Simulation summary

| formula | space group | system | method | result |
|---|---|---|---|---|
| silica | Ibam | Se substituting for O (Se_O) (site 1 of 2), dopant: Se, 4.17% | HSE06 hybrid DFT | unit-cell parameter a 5.220 angstrom; cell parameter along the b axis 10.96 angstrom; lattice parameter c 8.974 angstrom; average distance from the dopant site to its 2 nearest neighbors 2.216 angstrom; relative change in volume per atom 4.787 % |
| GaZn2Nb | P4/mmm | - | r2SCAN meta-GGA | unit-cell parameter a 3.874 angstrom; lattice parameter c 3.991 angstrom |